Simulation summary

zinc-blende gallium phosphide, Ge on the P site (GeP), charge 0, spin 1/2, about C1 symmetry, nucleus: P with 4 Ga at 2.36 to 2.38 Å, 3.89 Å from the atom with the most spin
functional: DFT-HSE06
remark: sensitive to the k-mesh; the isotropic part lacks core polarization
³¹P HFC A_xx (principal value of smallest magnitude): 3.44 MHz
³¹P hyperfine parameter A_yy (principal value of intermediate magnitude): 5.55 MHz
³¹P HFC A_zz (principal value of largest magnitude): 73.1 MHz

zinc-blende indium phosphide, Mn on the In site (MnIn), charge -1, spin 5/2, about Td symmetry, nucleus: P with 4 In at 2.55 to 2.57 Å, 4.89 Å from the atom with the most spin, mean of 12 alike
functional: DFT-HSE06
remark: the isotropic part lacks core polarization
³¹P HFC A_xx (principal value of smallest magnitude): 0.24 MHz
³¹P hyperfine parameter A_yy (principal value of intermediate magnitude): 0.32 MHz
³¹P HFC A_zz (principal value of largest magnitude): 1.03 MHz

hafnon (hafnium silicate), interstitial H atom paired with P on the Si site (H_i–P_Si), charge -1, spin 1/2, about C1 symmetry, nucleus: P with 1 H at 1.40 Å and 4 O at 1.69 to 1.78 Å, part of the defect and with the most spin
functional: DFT-HSE06
remark: this charge is never the stable one; the isotropic part lacks core polarization
³¹P HFC A_xx (principal value of smallest magnitude): 2220 MHz
³¹P hyperfine parameter A_yy (principal value of intermediate magnitude): 2223 MHz
³¹P HFC A_zz (principal value of largest magnitude): 2633 MHz

hexagonal gallium nitride, P on the N site paired with Cd on the Ga site (PN–CdGa), charge 0, spin 1/2, about Cs symmetry, nucleus: P with 3 Ga at 2.22 to 2.23 Å and 1 Cd at 2.42 Å, part of the defect and with the most spin
functional: DFT-HSE06
remark: the isotropic part lacks core polarization
³¹P HFC A_xx (principal value of smallest magnitude): -82.7 MHz
³¹P hyperfine parameter A_yy (principal value of intermediate magnitude): -82.9 MHz
³¹P HFC A_zz (principal value of largest magnitude): 510 MHz